| Crystal | Space group | Functional | Result |
|---|---|---|---|
| Mn₆GeSi | P4/mmm | DFT-r2SCAN | largest atom-resolved magnetic moment 3.55 Bohr magnetons; J_s 0.26 T; magnitude of the spin polarization at the Fermi level 70 %; energy of the lowest non-ferromagnetic order relative to the ferromagnetic state -193 meV per magnetic atom |
| Si₂S₅ | P2/c | r²SCAN+rVV10 | net magnetization 0.00 μ_B/atom |